DFT results

We ran r2SCAN+D3(BJ) on Zr substituting for Sr (Zr_Sr) in cubic SrTiO3 (Pm-3m, #221) (substituted fraction x = 1/8) (remark: doubtful: the moment doesn't fit the electron count, so bands are partly filled on this k-mesh) and found that its net spin moment of the cell is 0.667 μB and its largest spin moment on one atom is 0.386 μB.
We ran r2SCAN meta-GGA on Re substituting for Al (4-fold site) in θ-Al2O3 (C2/m) (1 in 12) and found that its net spin moment of the cell is 2 μB.
When Bi substituting for S (Bi_S) (site 2 of 3) in alpha′-Ga2S3 (Cc, #9) (substituted fraction x = 1/18) is calculated with vdW-DF2 (remark: doubtful), the net spin moment of the cell is 0.333 μB and the largest spin moment on one atom is 0.219 μB.
We ran r2SCAN+rVV10 on Nb substituting for Sn (Nb_Sn) in Ag2ZnSnS4 (I-42m, #121) (substituted fraction x = 1/4) and found that its net spin moment of the cell is 0.927 μB and its largest spin moment on one atom is 0.588 μB.
We ran r2SCAN meta-GGA on a neutral Ga vacancy (site 2 of 2) in InGaN2 (Cc) (32-atom cell) and found that its net spin moment of the cell is 3 μB and its largest spin moment on one atom is 0.646 μB.
When neutral antisite Al on the P sublattice (Al_P) (next to 4 Al) in ordered In0.4Al0.6P0.4As0.6 (Cm, #8) (30 atoms per supercell) is calculated with r2SCAN meta-GGA (remark: doubtful), the net spin moment of the cell is 0.500 μB and the largest spin moment on one atom is 0.073 μB.
When Ga substituting for Ge (site 1 of 2) in Ge3Si3N8 (P3) (1 in 6) is calculated with DFT (PBEsol) (remark: doubtful), the net spin moment of the cell is 0.499 μB and the largest spin moment on one atom is 0.159 μB.
When Pb substituting for In (Pb_In) (site 3 of 3) in ordered In0.75Ga0.25Se (Cm, #8) (substituted fraction x = 1/12) is calculated with rVV10 (remark: doubtful: it relaxed to a cell whose proportions differ from the given one's by over 8%), the net spin moment of the cell is 0.138 μB and the largest spin moment on one atom is 0.016 μB.
We ran r2SCAN meta-GGA on Co substituting for vanadium (Co_V) in scheelite-type YVO4 (substituted fraction x = 1/4) and found that its net spin moment of the cell is 4 μB and its largest spin moment on one atom is 2.405 μB.
When a neutral native Se interstitial (Se_i) in Cs2SeCl6 (Fm-3m, #225) (36 atoms per supercell) is calculated with r2SCAN meta-GGA (remark: doubtful), the net spin moment of the cell is 0.250 μB and the largest spin moment on one atom is 0.047 μB.
When a neutral C vacancy (V_C) (2-fold site) in H8CdC4N6S4 (P-1, #2) (46 atoms per supercell) is calculated with SCAN+rVV10, the net spin moment of the cell is 2 μB and the largest spin moment on one atom is 0.741 μB.
We ran HSE06 hybrid DFT on Si substituting for C (Si_C) in CrHfCN (P4/mmm, #123) (substituted fraction x = 1/8) and found that its net spin moment of the cell is 0.000 μB and its largest spin moment on one atom is 2.752 μB.
We ran r2SCAN+rVV10 on Mn substituting for Pd (Mn_Pd) in Pd2In3 (P-3m1, #164) (substituted fraction x = 1/12) and found that its net spin moment of the cell is 3.822 μB and its largest spin moment on one atom is 3.977 μB.
When Cd substituting for B (Cd_B) in NaBTiO4 (I-4, #82) (substituted fraction x = 1/5) is calculated with RS-DDH, the net spin moment of the cell is 1 μB and the largest spin moment on one atom is 0.089 μB.
We ran BEEF-vdW on Be substituting for Ga (Be_Ga) in hexagonal YGaO3 (P6_3cm, #185) (substituted fraction x = 1/6) and found that its net spin moment of the cell is 1.001 μB and its largest spin moment on one atom is 0.478 μB.
When a neutral Cl vacancy in CuIn2Se3Cl (P1) (35-atom cell) is calculated with r2SCAN+rVV10, the net spin moment of the cell is 0.945 μB and the largest spin moment on one atom is 0.178 μB.
We ran DFT (PBEsol) on Sn substituting for P (Sn_P) in LaCrP2O8 (P-3, #147) (substituted fraction x = 1/6) and found that its net spin moment of the cell is 8 μB and its largest spin moment on one atom is 2.170 μB.
When Zn substituting for Al (Zn_Al) in Ca2Al2Se5 (P-3m1, #164) (substituted fraction x = 1/8) is calculated with HSE06+D3(BJ) (remark: doubtful), the net spin moment of the cell is 0.000 μB and the largest spin moment on one atom is 0.000 μB.
When In substituting for Si (In_Si) in Na4MgSi2Se6 (C2, #5) (substituted fraction x = 1/4) is calculated with r2SCAN meta-GGA, the net spin moment of the cell is 1 μB and the largest spin moment on one atom is 0.118 μB.
When a neutral H interstitial in W2S3Se (P3m1) (24-atom cell) is calculated with rev-vdW-DF2 (remark: doubtful), the net spin moment of the cell is 0.037 μB and the largest spin moment on one atom is 0.007 μB.
We ran r2SCAN+rVV10 on Ga substituting for Sn (Ga_Sn) (site 2 of 2) in Sn2BiTaO6 (R3, #146) (substituted fraction x = 1/8) and found that its net spin moment of the cell is 1 μB and its largest spin moment on one atom is 0.158 μB.
We ran DFT (PBEsol) on As substituting for S (As_S) in BiGaO2S (P4mm, #99) (substituted fraction x = 1/6) and found that its net spin moment of the cell is 0.999 μB and its largest spin moment on one atom is 0.258 μB.
When a neutral P vacancy (V_P) (site 4 of 6) in ordered Ga0.875Al0.125P (Pm, #6) (32 atoms per supercell) is calculated with r2SCAN meta-GGA, the net spin moment of the cell is 1 μB and the largest spin moment on one atom is 0.159 μB.
We ran r2SCAN+rVV10 on Sb substituting for Mn in In2MnZnF6 (Fm-3m) (1 in 4) (remark: doubtful: the moment doesn't fit the electron count, so bands are partly filled on this k-mesh) and found that its net spin moment of the cell is 14.59 μB and its largest spin moment on one atom is 4.417 μB.
We ran DFT-LDA on a neutral P interstitial in Ga6NP5 (C222) (24-atom cell) and found that its net spin moment of the cell is 0.969 μB and its largest spin moment on one atom is 0.407 μB.
When Cd substituting for Si (site 2 of 4) in SiO2 (P1) (1 in 8) is calculated with rSCAN, the net spin moment of the cell is 2 μB and the largest spin moment on one atom is 0.629 μB.
When Sr substituting for K in CsK2ScP2O8 (P-3m1) (1 in 4) is calculated with DFT (PBEsol) (remark: doubtful), the net spin moment of the cell is 1 μB.
When As substituting for Ni in Ni3In (P63/mmc) (1 in 18) is calculated with DFT (PBEsol) (remark: doubtful), the net spin moment of the cell is 0.000 μB.
We ran DFT (PBEsol) on Sb substituting for Sn (Sb_Sn) in a sheet of SnO2 (substituted fraction x = 1/12) (remark: doubtful) and found that its net spin moment of the cell is 0.500 μB and its largest spin moment on one atom is 0.069 μB.
When Fe substituting for Pb (Fe_Pb) (site 2 of 2) in Pb3O4 (Pbam, #55) (substituted fraction x = 1/12) is calculated with DFT (PBEsol) (remark: doubtful: it relaxed to a cell whose proportions differ from the given one's by over 8%), the net spin moment of the cell is 4.116 μB and the largest spin moment on one atom is 3.212 μB.
When Cl substituting for Br (Cl_Br) in CsScMnBr6 (P312, #149) (x_Cl = 5.56%) is calculated with DFT-LDA, the net spin moment of the cell is 15 μB and the largest spin moment on one atom is 4.771 μB.
When a neutral native Ta interstitial (Ta_i) in TiTa3O6 (R-3, #148) (40 atoms per supercell) is calculated with r2SCAN+D3(BJ), the net spin moment of the cell is 1 μB and the largest spin moment on one atom is 0.473 μB.